r²SCAN predicts that BaPdBi (space group P6̄m2, no. 187) has a formation energy of -0.85 eV/atom. r²SCAN predicts that Mg₂VO₃ (space group I4/mmm, no. 139) has a formation energy of -2.73 eV/atom. HSE predicts that Mg₂ZnTe₂S (space group Cmc2₁, no. 36) has a formation energy of -1.02 eV/atom. r²SCAN predicts that Ca3NiMnO6 (space group R-3c) has a formation energy of -2.59 eV/atom. HSE06+D3 gives Y₂Te₂Se (space group P3̄m1, no. 164) a formation energy of -1.74 eV/atom. r²SCAN gives Sc₄ZnS₂ (space group I4/mmm, no. 139) a formation energy of -1.29 eV/atom. r²SCAN gives CsCl-type MnRh a formation energy of -0.42 eV/atom. r²SCAN predicts that AgScO2 (space group P63/mmc) has a formation energy of -2.50 eV/atom. r²SCAN predicts that DyAl₂Ge₂ (space group P3̄m1, no. 164) has a formation energy of -0.49 eV/atom. r2SCAN+rVV10 predicts that Si2(CN2)N2 (space group Pba2) has a formation energy of -0.81 eV/atom. r2SCAN+U predicts that Sr₂YFe₂AlO₇ (space group Ima2, no. 46) has a formation energy of -2.81 eV/atom. r²SCAN predicts that Hf₂CP (space group P6₃/mmc, no. 194) has a formation energy of -1.24 eV/atom. r²SCAN gives CaLaMgTaO₆ (space group P2₁, no. 4) a formation energy of -3.42 eV/atom. r²SCAN predicts that BiMg₂GaN₄ (space group Pmn2₁, no. 31) has a formation energy of -0.32 eV/atom. r2SCAN+U predicts that Mg7NiO8 (space group P4/mmm) has a formation energy of -2.83 eV/atom. HSE predicts that BeSiP₂ (space group I4̄2d, no. 122) has a formation energy of -0.46 eV/atom.